First-principles data

Within transition-state theory on optB88-vdW//r2SCAN+rVV10, the reaction O-H* + HBpin → O-B(pin)* + H2 (HBpin = pinacolborane) on amorphous SiO2 with 4.1 OH per nm² (1.45 nm² cell, gas at 10 Pa) (remark: not checked against measurements; one patch of a glass that a learned potential made; the slab has a lower form) is found to have a log10 k in s⁻¹ for the product desorption step at 250 °C of 12.8.

Within transition-state theory on optB88-vdW//r2SCAN+rVV10, the reaction N-H* + Hf(OtBu)4 → N-Hf(OtBu)3* + tBuOH (Hf(OtBu)4 = tetrakis(tert-butoxo)hafnium) at a full inhibitor layer of butanal (bound by butanal → C4H8O*; 0.9 per nm²) on a-Si3N4 with 4.3 NH2/nm² and 4.3 NH/nm² (cell footprint 1.16 nm², gas pressure set to 10 Pa) (remark: not checked against measurements; its edge-sharing tetrahedra may be unusually reactive; one patch of a glass that a learned potential made; the separated products may be too high; the slab has a lower form; with estimated vibrations) is found to have a log10 k in s⁻¹ for the product desorption step at 250 °C of 11.6.